monoclinic CoBiBa₂O₅ (space group P2₁, monoclinic) by r2SCAN+U -> density 6.81 g/cm^3, formation energy ΔE_cp relative to the most competing phases 21 meV/atom
Fe2P-type dimanganese phosphide by DFT-r2SCAN -> density 6.26 g/cm^3, formation energy ΔE_cp relative to the most competing phases 13 meV/atom, cohesion energy 3.82 eV atom⁻¹, DOS at the Fermi level 0.48 per eV per atom [experiment: density 6.32 g/cm³ (Fe2P type)]
hexagonal SnGaSb(101̄1) (space group P6₃mc, hexagonal) by r2SCAN+rVV10 -> surface energy γ 0.7 J/m2
monoclinic VAuSe₃ (space group P2₁/m, monoclinic) by r2SCAN+rVV10 (remark: the magnetic order is undecided) -> maximum local moment m_max 1.31 μ_B, magnetization 0.11 T, Fermi-level spin polarization magnitude 53 %, ferromagnetic stabilization energy relative to the lowest competing magnetic order 0.0 meV per magnetic atom
tetragonal HgBaICl (space group P4/nmm, tetragonal) by DFT-r2SCAN -> shear modulus 5 GPa, Young's modulus E 14 GPa
MnCu4C2S2 (space group P1) by r2SCAN+rVV10 -> density 5.11 g/cm^3, formation energy ΔE_cp relative to the most competing phases 75 meV/atom, cohesion energy 4.86 eV atom⁻¹, DOS at the Fermi level 0.12 per eV per atom
rhombohedral Ir₃La₅ (space group R3̄m, rhombohedral) by DFT-r2SCAN -> calculated bandgap 0.0 eV
triclinic OsFe₃Na₄O₁₂ (space group P1̄, triclinic) by r2SCAN+U -> atomic volume 11 Å³ per atom